formula, symmetry, system, theory, remark, result
CuMoO4-III, P-1, -, PBEsol+SOC, not the ground state, calculated energy gap 0.00 eV
Ag2HgSnS3Se, Cm, -1% uniaxial strain along [010], AM05, -, elastic strain energy 0.353 meV per atom; uniaxial stress σ (positive in tension) -0.437 GPa
SrAlGaS4, I222, -, optB88-vdW, -, E_form -1.51 eV/atom
SnGe6C, "P3m1, no. 156", "uniaxial strain ∥ [0001]: +2.25%, transverse dimensions constant", MACE-MPA-0 (machine-learned potential), without LO-TO splitting, maximum zone-center phonon frequency (no LO-TO splitting) 419 1/cm
Ge4SSeTe2, "Pm, no. 6", -, r2SCAN meta-GGA, doubtful: it includes the strain energy of another functional's geometry, E_form -0.09 eV/atom
BeZnTe2, "P-4m2, no. 115", -, OFR2, -, alloy formation enthalpy from the F-43m parent compounds ZnTe and BeTe 16.67 meV per atom
RbRhO2, "R-3m, no. 166", -, LAK, -, E_form -1.37 eV/atom
GaB3As3Sb, P3m1, -, SCAN, -, calculated energy gap 0.16 eV
CsBiS2, "R3m, no. 160", -, PBEsol+D3(BJ), -, reciprocal of the direction-averaged inverse hole effective mass 1.245 m_0
Co3RuAl2, P4mm, -, PBEsol+SOC, -, density of states within about 0.4 eV of the Fermi energy 0.961 states/eV per atom; largest atomic spin magnetic moment 1.386 Bohr magnetons; maximum on-site orbital magnetic moment (absolute value) 0.043 Bohr magnetons
In5PAsSb3, "Imm2, no. 44", -, PET-OMAD-S (machine-learned potential), -, min. optical phonon freq. at Γ (imag. as negative) 34.22 1/cm; directionally averaged lattice thermal conductivity κL at room temperature 6.418 W m⁻¹ K⁻¹; orientation-averaged phonon thermal conductivity at room temperature for isotopically pure material 6.432 W m⁻¹ K⁻¹
NiInSn, "I4/mmm, no. 139", fixed NiAuSn cell, DFT (PBEsol), -, density of states within about 0.2 eV of the Fermi energy 0.350 states/eV per atom